Calculated properties

| crystal | space group | system | theory | result |
|---|---|---|---|---|
| Sr16Co7InNb8O48 | Fm-3m | - | r2SCAN+U, without spin-orbit coupling, over all directions | effective mass of electrons 0.65 m_0 |
| orthorhombic CaLu2N4Zr | Fmm2, No. 42 | - | HSE06 | calculated VBM–CBM gap 1.55 eV |
| monoclinic B4Be2Zr3 | C2/m, No. 12 | - | r2SCAN | bulk elastic modulus 197 GPa |
| orthorhombic Al2B2Co3 | Cmmm, No. 65 | no spin | r2SCAN | ρ 6.25 g/cc; crystal binding energy relative to isolated atoms 5.14 eV per atom; D(E_F) 0.59 per eV per atom |
| trigonal Co3Fe2Ge(10-13) slab | P-3m1, No. 164 | - | r2SCAN | workfunction 4.65 eV |
| tetragonal GeHgK2Te4 | I-42m, No. 121 | - | r2SCAN+rVV10 | bulk elastic modulus 22 GPa |
| orthorhombic In9Mg2Sr3 | Immm, No. 71 | - | r2SCAN | ΔH_f -0.44 eV per atom |
| B8 MgTe(11-20) slab | - | - | r2SCAN+rVV10 | E_surf 0.58 J/m² |